According to r²SCAN, Mg2Zn3CdSe4Te2 in P1 has a mean electron mass of 0.15 m_e.
According to TASK, Na7BiO6 in R3 has a mean electron mass of 0.82 m_e.
At the LDA level, Ba2SrB2O6 in R-3m, No. 166 shows a mean electron mass of 0.53 m_e.
At the r²SCAN level, HfZr3O8 in Pm shows a mean electron mass of 1.11 m_e.
At the r²SCAN level, Cd2MgSeTe2 in P3m1 shows a mean electron mass of 0.12 m_e.
At the r²SCAN level, Sr6Cu2AuBi3 in Immm (remark: doubtful) shows a mean electron mass of 0.15 m_e.
At the r2SCAN+D3(BJ) level, Mo3WS12 in P4, No. 75 shows a mean electron mass of 0.39 m_e.
According to r²SCAN, Hf2NbIrO8 in Cmm2 (remark: doubtful) has a mean electron mass of 0.72 m_e.